DFT results

According to a dielectric-dependent hybrid + spin-orbit coupling, the interface of SrZr$_x$Ti$_{1-x}$O$_3$ (x = 0.5) with KNb$_x$Sb$_{1-x}$O$_3$ (x = 0.25) on a (001) KNb$_{0.25}$Sb$_{0.75}$O$_3$ substrate (remark: this method failed a lab check: barrier for electrons) has a conduction band offset (second layer relative to the first layer) of -1.826 eV.
According to a dielectric-dependent hybrid + spin-orbit coupling, the interface of β-Al$_{1.25}$In$_{0.25}$Ga$_{0.5}$O$_3$ with β-(Al$_x$Ga$_{1-x}$)$_2$O$_3$ (x = 0.375) on a (001) β-Al$_{0.75}$Ga$_{1.25}$O$_3$ substrate has a conduction band offset (second layer relative to the first layer) of 0.025 eV, a calculated band gap E$_g$ of the first layer of 6.040 eV and a calculated band gap E$_g$ of the second layer of 5.937 eV.
According to HSE06 + spin-orbit coupling, the interface of aluminum phosphide with Al$_x$Ga$_{1-x}$P (x = 0.6875) on a (001) GaAs substrate has a conduction band offset (second layer relative to the first layer) of 0.160 eV, a valence band offset (first layer relative to the second layer) of -0.208 eV, a calculated band gap E$_g$ of the first layer of 1.886 eV and a calculated band gap E$_g$ of the second layer of 1.838 eV.
According to HSE06 + spin-orbit coupling, In0.25Ga0.75As/AlAs0.75Sb0.25 on InP(001) has a conduction band offset (second layer relative to the first layer) of 0.619 eV, a valence band offset (first layer relative to the second layer) of 0.272 eV, a calculated band gap E$_g$ of the first layer of 0.609 eV and a calculated band gap E$_g$ of the second layer of 1.500 eV.
According to HSE06 + spin-orbit coupling, the interface of indium phosphide with In$_{0.875}$Ga$_{0.125}$As$_{0.5625}$P$_{0.4375}$ on a (001) InP substrate has a conduction band offset (second layer relative to the first layer) of -0.254 eV, a valence band offset (first layer relative to the second layer) of -0.322 eV, a calculated band gap E$_g$ of the first layer of 1.384 eV and a calculated band gap E$_g$ of the second layer of 0.808 eV.
At the HSE06 + spin-orbit coupling level, the interface of Al$_x$Ga$_{1-x}$Sb (x = 0.375) with Al$_x$Ga$_{1-x}$Sb (x = 0.125) on a (001) GaSb substrate shows a conduction band offset (second layer relative to the first layer) of -0.235 eV, a valence band offset (first layer relative to the second layer) of -0.106 eV, a calculated band gap E$_g$ of the first layer of 1.058 eV and a calculated band gap E$_g$ of the second layer of 0.716 eV.
At the a dielectric-dependent hybrid + spin-orbit coupling level, the interface of β-Al$_{1.25}$In$_{0.5}$Ga$_{0.25}$O$_3$ with β-Ga$_2$O$_3$ on a (001) β-Ga$_2$O$_3$ substrate shows a conduction band offset (second layer relative to the first layer) of -0.412 eV, a calculated band gap E$_g$ of the first layer of 5.597 eV and a calculated band gap E$_g$ of the second layer of 5.041 eV.
At the a dielectric-dependent hybrid + spin-orbit coupling level, the interface of potassium niobate with Ba$_x$Sr$_{1-x}$TiO$_3$ (x = 0.5) on a (001) KNbO$_3$ substrate (remark: this method failed a lab check: barrier for electrons) shows a conduction band offset (second layer relative to the first layer) of 0.476 eV.